Computed values

According to r²SCAN+rVV10, a Cl atom (bonded to Ti; one of 2 alike) of intact adsorbed TiCl4 on bare Al(111) slab (θ = 0.91 nm⁻²) has a r(Cl-Ti) of 2.30 Å and a Δz above the uppermost heavy atom of the adsorbate-free surface of 3.0 Å.

According to r²SCAN+rVV10, a Cl atom (in Cl2Ti; bonded to Ti, and to Mo of the surface) of the adsorbed product of the step TiCl3* → TiCl2* + Cl* (earlier: TiCl4 dissociates at its bond to Cl) on bare Mo(110) slab (θ = 0.89 nm⁻²) (remark: the product may have lower forms) has a r(Cl-Ti) of 2.32 Å, a Cl(adsorbate)-Mo(surface) bond distance of 2.60 Å and a Δz above the uppermost heavy atom of the adsorbate-free surface of 2.7 Å.

At the r²SCAN+rVV10 level, a Cl atom (bonded to Ti of the surface; one of 3 alike) of reacted Si2Cl6 (split into Cl2Si2 (on Si and Ti), 3 × Cl (on Ti) and Cl (on Si and Ti)) on bare C54-TiSi2(001) (coverage 0.64 per nm²) (remark: the thin slab distorts; the surface is metastable, as it has a lower form; other products may be lower) shows a Cl(adsorbate)-Ti(surface) bond distance of 2.29 Å and a Δz above the uppermost heavy atom of the adsorbate-free surface of 2.3 Å.

At the r²SCAN+rVV10 level, a Cl atom (bonded to Ti of the surface) of reacted SiMe3Cl (split into C3H9Si (on O) and Cl (on Ti)) on bare anatase TiO2(101) (coverage 0.86 per nm²) (remark: other products may be lower) shows a Cl(adsorbate)-Ti(surface) bond distance of 2.26 Å and a Δz above the uppermost heavy atom of the adsorbate-free surface of 1.6 Å.

At the r²SCAN+rVV10 level, a Cl atom (bonded to Ti of the surface) of reacted ClF3 (split into Cl (on Ti) and 3 × F (on Ti)) on TiN(100) (clean surface) (θ = 0.86 nm⁻²) (remark: other products may be lower) shows a Cl(adsorbate)-Ti(surface) bond distance of 2.29 Å and a Δz above the uppermost heavy atom of the adsorbate-free surface of 2.4 Å.

At the r²SCAN+rVV10 level, a Cl atom (bonded to Ti; accepting an H bond from O; one of 3 alike) of intact adsorbed TiCl4 on amorphous InGaZnO4 bearing 6.9 OH groups per square nanometer (θ = 0.86 nm⁻²) (remark: one small patch, and a learned potential made the glass; the surface is metastable, as it has a lower form; a bond of the surface opens) shows a r(Cl-Ti) of 2.27 Å, a H-to-acceptor distance in the hydrogen bond received from oxygen of 2.55 Å and a Δz above the uppermost heavy atom of the adsorbate-free surface of 2.7 Å.